Relaxed structures from a DFT study of H2O adsorbed on Al/Rh-terminated RhAl(110) precovered with 6.9 Al(CH3) per nm²

They can include metastable forms and reference structures, such as a clean host or a free molecule. Learned potentials proposed many of the starting structures, and made any amorphous part.

A slab (Al39C7H23ORh32), relaxed in rev-vdW-DF2 with the first 32 atoms held:
102
Lattice="10.3569 0 0 -3.4523 9.7646 0 0 0 27.5" pbc="T T F"
Rh 0.863 1.221 6
Al 3.452 1.221 6
Rh 6.042 1.221 6
Al 8.631 1.221 6
Al 0 3.662 6
Rh 2.589 3.662 6
Al 5.178 3.662 6
Rh 7.768 3.662 6
Rh -0.863 6.103 6
Al 1.726 6.103 6
Rh 4.315 6.103 6
Al 6.905 6.103 6
Al -1.726 8.544 6
Rh 0.863 8.544 6
Al 3.452 8.544 6
Rh 6.042 8.544 6
Al 0 0 8.114
Rh 2.589 0 8.114
Al 5.178 0 8.114
Rh 7.768 0 8.114
Rh -0.863 2.441 8.114
Al 1.726 2.441 8.114
Rh 4.315 2.441 8.114
Al 6.905 2.441 8.114
Al -1.726 4.882 8.114
Rh 0.863 4.882 8.114
Al 3.452 4.882 8.114
Rh 6.042 4.882 8.114
Rh -2.589 7.324 8.114
Al 0 7.324 8.114
Rh 2.589 7.324 8.114
Al 5.179 7.324 8.114
Rh 0.882 1.198 10.219
Al 3.451 1.221 10.224
Rh 6.018 1.237 10.217
Al 8.635 1.219 10.197
Al 0 3.664 10.216
Rh 2.591 3.669 10.246
Al 5.179 3.66 10.229
Rh 7.745 3.678 10.218
Rh -0.862 6.101 10.246
Al 1.729 6.102 10.243
Rh 4.31 6.099 10.248
Al 6.903 6.103 10.224
Al -1.727 8.544 10.23
Rh 0.866 8.543 10.246
Al 3.451 8.543 10.215
Rh 6.07 8.533 10.22
Al 5.177 0.016 12.337
Al 1.698 2.444 12.287
Al 6.987 2.382 12.334
Rh -0.843 2.471 12.281
Al 8.615 4.879 12.33
Al 0.02 7.311 12.301
Al 5.17 7.347 12.29
Rh 4.297 9.739 12.273
Rh 2.576 0.001 12.438
Al 10.292 0.046 12.42
Rh 4.322 2.438 12.441
Al 3.465 4.873 12.353
Rh 6.044 4.867 12.445
Rh 7.76 7.332 12.44
Rh 0.865 4.884 12.486
Rh 2.593 7.327 12.485
Al -0.169 3.511 14.316
Al 3.567 8.755 14.314
Al 3.265 1.352 14.36
Al 5.39 3.499 14.37
Al 1.771 6.079 14.406
Al 6.735 6.213 14.36
Al -1.55 8.415 14.357
C -0.538 3.391 16.248
C -1.045 8.081 16.245
C 3.685 9.123 16.243
C 2.812 1.658 16.26
C 5.809 3.172 16.272
C 6.361 6.483 16.286
H 7.795 0.23 16.397
H 9.183 2.513 16.448
C 1.977 5.96 16.366
H -0.018 8.44 16.416
H 1.803 1.28 16.49
H 5.758 2.098 16.506
H 2.829 2.735 16.495
H 6.828 3.517 16.506
H 5.349 6.131 16.541
H -1.084 7.007 16.485
H -1.082 4.284 16.602
H 2.852 5.325 16.598
H 6.431 7.545 16.564
H 2.703 9.361 16.687
H 2.155 6.943 16.825
H 4.104 8.277 16.81
H 3.514 1.164 16.95
H 0.373 3.298 16.858
H 1.106 5.504 16.857
H 7.066 5.927 16.925
H 5.121 3.688 16.96
H -1.706 8.608 16.951
H 0.376 8.564 18.577
O 1.031 9.268 18.725
H 1.727 8.852 19.259

A slab (Al39C7H23ORh32), relaxed in rev-vdW-DF2 with the first 32 atoms held:
102
Lattice="10.3569 0 0 -3.4523 9.7646 0 0 0 27.5" pbc="T T F"
Rh 0.863 1.221 6
Al 3.452 1.221 6
Rh 6.042 1.221 6
Al 8.631 1.221 6
Al 0 3.662 6
Rh 2.589 3.662 6
Al 5.178 3.662 6
Rh 7.768 3.662 6
Rh -0.863 6.103 6
Al 1.726 6.103 6
Rh 4.315 6.103 6
Al 6.905 6.103 6
Al -1.726 8.544 6
Rh 0.863 8.544 6
Al 3.452 8.544 6
Rh 6.042 8.544 6
Al 0 0 8.114
Rh 2.589 0 8.114
Al 5.178 0 8.114
Rh 7.768 0 8.114
Rh -0.863 2.441 8.114
Al 1.726 2.441 8.114
Rh 4.315 2.441 8.114
Al 6.905 2.441 8.114
Al -1.726 4.882 8.114
Rh 0.863 4.882 8.114
Al 3.452 4.882 8.114
Rh 6.042 4.882 8.114
Rh -2.589 7.324 8.114
Al 0 7.324 8.114
Rh 2.589 7.324 8.114
Al 5.179 7.324 8.114
Rh 0.882 1.198 10.222
Al 3.451 1.221 10.225
Rh 6.019 1.238 10.218
Al 8.635 1.219 10.199
Al -0.001 3.662 10.216
Rh 2.591 3.667 10.246
Al 5.179 3.661 10.229
Rh 7.745 3.677 10.219
Rh -0.863 6.101 10.244
Al 1.728 6.102 10.239
Rh 4.31 6.1 10.246
Al 6.903 6.104 10.225
Al -1.728 8.545 10.23
Rh 0.866 8.544 10.244
Al 3.452 8.545 10.216
Rh 6.07 8.534 10.221
Al 5.175 0.017 12.33
Al 1.7 2.442 12.292
Al 6.987 2.383 12.335
Rh -0.843 2.471 12.284
Al 3.467 4.872 12.344
Al 8.614 4.879 12.332
Al 0.02 7.309 12.296
Al 5.169 7.349 12.292
Rh 4.296 9.739 12.28
Al 10.293 0.045 12.424
Rh 4.324 2.44 12.445
Rh 6.044 4.871 12.444
Rh 7.761 7.333 12.441
Rh -0.875 9.763 12.441
Rh 0.864 4.882 12.474
Rh 2.592 7.325 12.478
Al -0.158 3.512 14.315
Al 3.537 8.76 14.313
Al 3.283 1.339 14.364
Al 5.392 3.508 14.375
Al 1.787 6.062 14.389
Al 6.728 6.221 14.362
Al -1.528 8.4 14.361
C -1.008 8.017 16.235
C 3.543 9.13 16.25
C 2.887 1.574 16.287
C 5.851 3.18 16.264
C -0.47 3.406 16.258
C 2.058 5.831 16.332
C 6.347 6.503 16.283
H 7.457 0.35 16.428
H 0.031 8.332 16.425
H 1.861 1.247 16.52
H 5.779 2.106 16.494
H 9.273 2.521 16.488
H 6.891 3.492 16.453
H 2.58 4.869 16.475
H -1.081 6.94 16.453
H 2.992 2.62 16.61
H -1.018 4.294 16.618
H 5.343 6.138 16.55
H 6.41 7.57 16.551
H 2.524 9.154 16.671
H 0.46 3.337 16.841
H 2.676 6.634 16.759
H 4.119 8.384 16.82
H 3.567 0.981 16.919
H 1.109 5.782 16.887
H 7.06 5.961 16.925
H 5.211 3.713 16.985
H -1.643 8.541 16.966
H 3.16 5.256 18.526
O 3.823 4.659 18.915
H 4.159 5.133 19.693

A slab (Al39C7H23ORh32), relaxed in rev-vdW-DF2 with the first 32 atoms held:
102
Lattice="10.3569 0 0 -3.4523 9.7646 0 0 0 27.5" pbc="T T F"
Rh 0.863 1.221 6
Al 3.452 1.221 6
Rh 6.042 1.221 6
Al 8.631 1.221 6
Al 0 3.662 6
Rh 2.589 3.662 6
Al 5.178 3.662 6
Rh 7.768 3.662 6
Rh -0.863 6.103 6
Al 1.726 6.103 6
Rh 4.315 6.103 6
Al 6.905 6.103 6
Al -1.726 8.544 6
Rh 0.863 8.544 6
Al 3.452 8.544 6
Rh 6.042 8.544 6
Al 0 0 8.114
Rh 2.589 0 8.114
Al 5.178 0 8.114
Rh 7.768 0 8.114
Rh -0.863 2.441 8.114
Al 1.726 2.441 8.114
Rh 4.315 2.441 8.114
Al 6.905 2.441 8.114
Al -1.726 4.882 8.114
Rh 0.863 4.882 8.114
Al 3.452 4.882 8.114
Rh 6.042 4.882 8.114
Rh -2.589 7.324 8.114
Al 0 7.324 8.114
Rh 2.589 7.324 8.114
Al 5.179 7.324 8.114
Rh 0.882 1.197 10.221
Al 3.451 1.221 10.224
Rh 6.019 1.237 10.219
Al 8.633 1.217 10.2
Al -0.001 3.662 10.216
Rh 2.591 3.667 10.245
Al 5.18 3.661 10.229
Rh 7.744 3.678 10.219
Rh -0.862 6.101 10.244
Al 1.728 6.102 10.239
Rh 4.312 6.099 10.245
Al 6.904 6.105 10.224
Al -1.727 8.545 10.23
Rh 0.866 8.544 10.244
Al 3.452 8.544 10.218
Rh 6.069 8.534 10.222
Al 5.176 0.014 12.332
Al 1.698 2.442 12.29
Al 6.987 2.382 12.339
Rh -0.845 2.468 12.28
Al 3.467 4.872 12.34
Al 8.615 4.881 12.329
Al 0.023 7.309 12.299
Al 5.168 7.349 12.292
Rh 4.294 9.735 12.286
Rh 2.578 0.002 12.44
Al 10.293 0.045 12.424
Rh 4.326 2.441 12.443
Rh 6.047 4.877 12.445
Rh -2.59 7.337 12.44
Rh 0.864 4.88 12.479
Rh 2.589 7.321 12.476
Al -0.177 3.515 14.312
Al 3.536 8.748 14.321
Al 3.275 1.348 14.36
Al 5.381 3.52 14.364
Al 1.805 6.044 14.399
Al 6.737 6.229 14.361
Al -1.527 8.409 14.363
C -0.551 3.4 16.244
C -1.004 8.057 16.241
C 2.86 1.635 16.274
C 5.824 3.207 16.269
C 2.103 5.854 16.34
C 6.369 6.529 16.282
C 3.492 9.066 16.26
H 9.045 2.623 16.42
H -0.95 6.973 16.436
H 7.579 0.156 16.541
H 1.882 1.206 16.541
H 5.884 2.122 16.451
H 2.836 2.711 16.512
H 6.802 3.657 16.5
H 3.183 5.716 16.525
H 6.332 7.606 16.514
H -0.017 8.489 16.467
H -0.934 4.357 16.64
H 5.408 6.088 16.586
H 2.463 9.295 16.59
H 0.339 3.133 16.833
H 1.577 4.993 16.772
H 3.826 8.198 16.848
H 3.609 1.174 16.937
H 7.146 6.087 16.926
H 1.797 6.751 16.899
H 5.08 3.629 16.963
H -1.718 8.48 16.965
H 7.106 2.341 18.337
O 7.74 1.814 18.854
H 8.46 2.434 19.05

A slab (Al39C7H23ORh32), relaxed in rev-vdW-DF2 with the first 32 atoms held:
102
Lattice="10.3569 0 0 -3.4523 9.7646 0 0 0 27.5" pbc="T T F"
Rh 0.863 1.221 6
Al 3.452 1.221 6
Rh 6.042 1.221 6
Al 8.631 1.221 6
Al 0 3.662 6
Rh 2.589 3.662 6
Al 5.178 3.662 6
Rh 7.768 3.662 6
Rh -0.863 6.103 6
Al 1.726 6.103 6
Rh 4.315 6.103 6
Al 6.905 6.103 6
Al -1.726 8.544 6
Rh 0.863 8.544 6
Al 3.452 8.544 6
Rh 6.042 8.544 6
Al 0 0 8.114
Rh 2.589 0 8.114
Al 5.178 0 8.114
Rh 7.768 0 8.114
Rh -0.863 2.441 8.114
Al 1.726 2.441 8.114
Rh 4.315 2.441 8.114
Al 6.905 2.441 8.114
Al -1.726 4.882 8.114
Rh 0.863 4.882 8.114
Al 3.452 4.882 8.114
Rh 6.042 4.882 8.114
Rh -2.589 7.324 8.114
Al 0 7.324 8.114
Rh 2.589 7.324 8.114
Al 5.179 7.324 8.114
Rh 0.868 1.224 10.246
Al 3.451 1.222 10.241
Rh 6.04 1.222 10.243
Al 8.632 1.219 10.225
Rh 7.792 3.646 10.219
Al -0.001 3.662 10.23
Rh 2.588 3.656 10.245
Al 5.18 3.661 10.216
Rh -0.84 6.085 10.22
Al 1.728 6.102 10.223
Rh 4.298 6.126 10.22
Al 6.902 6.105 10.2
Al -1.725 8.544 10.217
Rh 0.861 8.544 10.244
Al 3.454 8.543 10.229
Rh 6.014 8.554 10.222
Al 5.158 0.015 12.3
Al 1.714 2.45 12.344
Al 6.923 2.441 12.324
Al 3.485 4.878 12.288
Rh 6.025 4.853 12.281
Al 8.551 4.939 12.344
Al 0.004 7.308 12.329
Rh -2.567 7.351 12.284
Al -3.44 9.739 12.292
Rh 9.491 2.447 12.449
Rh 0.854 4.881 12.442
Rh 2.603 7.321 12.434
Al 5.244 7.277 12.422
Rh 4.318 9.752 12.44
Rh 2.591 0.001 12.479
Rh 4.317 2.442 12.481
Al 5.372 3.798 14.318
Al 1.916 5.972 14.346
Al -1.803 8.336 14.316
Al 8.805 1.091 14.362
Al 3.389 1.272 14.405
Al -0.19 3.797 14.374
Al 3.261 8.674 14.36
C 5.833 3.862 16.23
C 2.397 5.641 16.243
C -1.772 7.959 16.249
C 9.193 0.757 16.274
C -0.551 4.072 16.298
C 2.759 8.986 16.252
C 3.117 1.414 16.35
H 2.423 4.555 16.423
H 6.581 4.656 16.39
H 6.157 0.299 16.476
H -0.586 5.147 16.532
H 3.388 6.061 16.475
H -2.399 7.079 16.467
H 1.774 8.548 16.48
H 5.76 9.441 16.487
H -0.189 1.177 16.567
H 2.049 1.609 16.552
H 6.286 2.907 16.55
H 8.838 3.637 16.585
H -0.745 7.728 16.583
H 3.692 2.218 16.829
H 3.367 0.475 16.868
H 8.436 1.206 16.936
H 0.218 3.619 16.944
H 4.988 4.053 16.907
H 1.662 6.085 16.934
H -2.131 8.798 16.863
H 3.483 8.546 16.955
H 2.912 4.793 18.516
O 3.268 4.066 19.055
H 3.468 4.468 19.915
